Calculated properties

Q: What does optB88-vdW//rev-vdW-DF2 give for Al(CH3)2Cl* → Al(CH3)Cl* + CH3* on CH3-precovered (7.5 nm⁻²) Al/Ni-terminated NiAl(110) (lateral cell area: 0.94 nm²) (remark: the same calculation in rev-vdW-DF2 missed its lab check on clean surfaces' barriers; the layer has a lower arrangement that the search missed; the barrier may be far too high, as the path may not begin at the reactant's lowest pose; the saddle has no imaginary mode on a rigid slab; the layer rearranges into a higher form than its reference, and a lower one may exist; it binds differently on the clean surface)?
A: The energy of the transition state less that on the clean surface, both relative to the gas is 1.46 eV.

Task: estimate the r2SCAN+rVV10//rev-vdW-DF2 result for the reaction SiH3N(CH3)2* → N(CH3)2* + SiH3* on Ru/Si-terminated CsCl-type RuSi(110) precovered with 12.3 O per nm² (lateral cell area: 0.97 nm²) (remark: the same calculation in rev-vdW-DF2 missed its lab check on clean surfaces' barriers; the surface itself rearranges; counts from the reactant's rearranged layer; the top may be too high, as its layer is in a higher form than the reactant's; the search may have missed a lower arrangement of the layer; may include a further rebuilding of the surface; it binds differently on the clean surface).
Answer: energy of the transition state less that on the clean surface, both relative to the gas 2.94 eV